According to PBE0-D3(BJ)//ωB97X-D3(BJ), the gas-phase dissociative ionization e⁻ + MeCpH → MeCp⁺ + H + 2 e⁻ (parent molecule: 1-methylcyclopentadiene) (remark: a ground state's spin is unsure) has a reaction threshold energy from thermochemistry at 0 K of 11.16 eV.